Task: estimate the PBE result for Ba2Ag3Ge5 (P-4m2) (compare: unasked).
Answer: volume in PBE 23.67 Å³ per atom and formation energy in PBE -0.329 eV per atom

Task: estimate the PBE result for Bi2PtTeSe4 (P3m1) (compare: mixture).
Answer: volume in PBE 29.03 Å³ per atom and formation energy in PBE -0.359 eV per atom

Q: What does PBE give for rhombohedral Ti3B2C2 (R-3m) (compare: mixture)?
A: The volume in PBE is 9.50 Å³ per atom and the formation energy in PBE is -0.926 eV per atom.

Q: What does PBE give for rhombohedral RhO(OH) (R3m) (compare: structure)?
A: The volume in PBE is 9.52 Å³ per atom and the formation energy in PBE is -0.828 eV per atom.